First-principles data

Within PBEsol, Cu substituting for Zn in a sheet of ZnIn2Se4 (1 in 4) (remark: doubtful: the moment doesn't fit the electron count, so bands are partly filled on this k-mesh) is found to have a total spin magnetic moment of the cell of 0.734 Bohr magnetons and a largest on-site spin moment of 0.182 Bohr magnetons.

Within mBEEF, AgCo<sub>2</sub>Ru in #156 is found to have a magnetization M of 0.8 μB/atom.

Within HSE06, the (11-20) facet of trigonal K<sub>2</sub>SiH<sub>6</sub> (t<sub>film</sub> = 10.6 Å) is found to have a film thickness (nucleus to nucleus) of 10.01 angstrom and a separation of the closest pair of atoms of 1.551 angstrom.

Within TM, the (110) surface of Rh4CoNi4 in I4/mmm (10.8 Å film) is found to have a DOS near E<sub>F</sub> (about ±0.2 eV) of 1.337 states/eV per atom, a spin polarisation in the vicinity of the Fermi level of -25.20 % and a largest on-site spin moment of 1.936 Bohr magnetons.

A neutral Al vacancy (site 5 of 5) in In2Al5As7 in Cm (42-atom cell, from the pure elements) was studied in r2SCAN+D4, where its E<sub>form</sub> equals 4.5 eV.

Within r²SCAN, the (100) facet of BiPd<sub>4</sub>Pt<sub>4</sub> in #139 (t<sub>film</sub> = 4.2 Å) is found to have a DOS near E<sub>F</sub> (about ±0.2 eV) of 1.605 states/eV per atom.

The (010) surface of Y2ScN3 in Immm (9.5 Å film) was studied in MS-PBEl (remark: doubtful: it includes the strain energy of another functional's geometry), where its surface formation energy equals 1.0 J/m².

Cs<sub>8</sub>S<sub>2</sub>TeSe in #12 was studied in MACE-MPA-0 (machine-learned potential), where its B<sub>0</sub> equals 16 GPa.

A Co-on-Cu substitution (Co<sub>Cu</sub>) in Cu<sub>2</sub>CaO<sub>2</sub> in #141 (doped with 12.5% cobalt) was studied in r²SCAN, where its unit cell dimension c equals 9.221 angstrom, its average nearest-neighbor distance at the 2-coordinate dopant site equals 1.813 angstrom and its change in cell volume per atom equals 4.572 %.

AuIn in #221 was studied in OFR2, where its average volume per atom equals 20 Å^3/atom.

Within HSE06, Sr2CeO4 in Pbam is found to have a calculated widest gap in the density of states around E<sub>F</sub> of 4.243 eV and a calculated HOMO-LUMO energy gap ΔE<sub>HL</sub> of 4.243 eV.

Within r²SCAN, the (100) facet of AlIr<sub>2</sub>TaSr in #119 (t<sub>film</sub> = 4.2 Å) is found to have a surface formation energy of 1.6 J/m².

A slab model of the (100) surface of Al<sub>2</sub>NbTa<sub>2</sub> (roughly 14 angstroms thick, using the ordered phase's crystallographic axes, outermost aluminum atoms replaced by indium) was studied in PBEsol, where its vacuum work function equals 4.4 eV.

Within HSE06, a vanadium-on-Nb substitution in AlCoNb in #107 (on 1 of 9 sublattice sites) (remark: doubtful: it includes the strain energy of another functional's geometry) is found to have a substitutional energy of 0.2 eV.

Within r²SCAN, a Ga-on-Zn substitution (Ga<sub>Zn</sub>) in Zn<sub>2</sub>Cu<sub>2</sub>Ca<sub>3</sub>Sb<sub>4</sub> in #164 (on 1 of 6 sublattice sites) is found to have a DOS near E<sub>F</sub> (about ±0.4 eV) of 0.157 states/eV per atom.

Within r²SCAN, the (11-20) surface of RuRhCoAl3 in P3m1 (8.3 Å film) is found to have a surface formation energy of 2.5 J/m².

Y2Cu4GaAl3 in P-4m2 was studied in HSE06, where its DOS near E<sub>F</sub> (about ±0.4 eV) equals 0.402 states/eV per atom.

SnPb<sub>3</sub>Te<sub>4</sub> in #12 was studied in r²SCAN, where its lattice parameter a equals 7.952 angstrom, its unit cell dimension b equals 4.591 angstrom, its unit cell dimension c equals 15.24 angstrom, its mass density equals 7.578 g/cm3, its average nearest-neighbor distance ⟨d<sub>NN</sub>⟩ equals 3.239 angstrom and its mean separation ⟨d⟩ between tellurium and its 6 closest neighbors equals 3.248 angstrom.

Within HISS, a two-dimensional crystal of In<sub>2</sub>Te<sub>5</sub> in #12 (3L) is found to have a calculated band-gap energy of 1.5 eV.

Within LDA, neutral Li at an interstitial site (Li<sub>i</sub>) in CuK<sub>3</sub>C<sub>4</sub>N<sub>4</sub> in #161 (24-atom supercell, referenced to the pure elements) (remark: doubtful: it includes the strain energy of another functional's geometry) is found to have an E<sub>form</sub> of 0.5 eV.

Within rVV10, a two-dimensional crystal of HgB<sub>2</sub>C<sub>8</sub>N<sub>8</sub> in #164 (2L) is found to have a cleavage energy of 0.4 J/m².

Within r²SCAN, Co<sub>2</sub>Ti<sub>3</sub>Si<sub>3</sub> in #63 is found to have a mass density of 5.349 g/cm3, an average nearest-neighbor distance ⟨d<sub>NN</sub>⟩ of 2.353 angstrom, a lattice parameter a of 3.666 angstrom, a unit cell dimension b of 9.624 angstrom, a unit cell dimension c of 12.17 angstrom and a mean separation ⟨d⟩ between titanium and its 15 closest neighbors of 2.885 angstrom.

Within r²SCAN, the (100) facet of InLaO in #129 (t<sub>film</sub> = 10.1 Å) is found to have a vacuum work function of 2.2 eV.

Within PBEsol, Mn5Co2 in C2/c is found to have a ΔE<sub>f</sub> of -0.1 eV atom⁻¹.